| Crystal | Space group | Case | Method | Remark | Result |
|---|---|---|---|---|---|
| cubic Cu | #225 | substitutional Ni-P pair (both on Cu sites), 108-site supercell, pair separation 3.61 Å, lattice-site separation 3.57 Å, 4 common host neighbors | RPBE on rescaled r2SCAN geometries | the same calculation in r2SCAN missed its lab check on indium's pairs in Cu and Ag; may not be converged with the k-mesh | binding energy (positive if they attract) -0.031 eV |
| sphalerite-type ZnS(110) with a 2:1 mix of molecular and dissociated (SH + H) H₂S, totaling one molecule per surface Zn | - | band of the symmetric Si-C stretch of CH3 bonded to Si (one mode per cell) at the reacting site after the step S-H* + SiMe3(NMe2) → S-SiMe3* + HNMe2, computational cell 1.2 nm² in area | DFT (PBEsol) | the product may have lower forms | mean length of the stretching bonds 1.862 Å |
| Lu-doped wurtzite GaN with Lu on 33.3% of cation sites | - | (0001) film, in-plane biaxial strain -2%, a single quasi-random Ga₃₂Lu₁₆N₄₈ configuration | r2SCAN+rVV10 | - | mean internal parameter u 0.3784 |
| dissociation of adsorbed CHCCHCC into adsorbed CHCC and CHC on mixed Al/Ir-terminated IrAl(110) precovered with 15.6 aluminum atoms per nm² | - | slab area 1.02 × 10⁻¹⁴ cm² per cell | rev-vdW-DF2 | this method missed its lab check on clean surfaces' barriers; the surface itself rearranges; the barrier may be too high, as the path starts above the reactants' lowest state | activation barrier from the adsorbed reactant 1.67 eV |